Computed values

compound	symmetry	theory	result
BaMg2ZnIn	I4mm	r2SCAN	spectral reflectance R(λ) at 450 nm 56 %; spectral reflectance R(λ) at 550 nm 61 %; spectral reflectance R(λ) at 633 nm 62 %; spectral reflectance R(λ) at 650 nm 62 %
SrMg2Au2	P4/mmm	r2SCAN	strontium 4d density of states at the Fermi energy per eV per strontium atom 0.84; gold 5d density of states at the Fermi energy per eV per gold atom 0.053
Ta₂Mn₃Al	P6₃/mmc, No. 194	r2SCAN	volume-normalized absorption cross section of a small nanosphere in water (400–700 nm) 12 μm²/μm³; volume-normalized absorption cross section of a small nanosphere in water (700–1350 nm) 3.7 μm²/μm³
SrGaGe	P3m1, No. 156	r2SCAN	B_0 50 GPa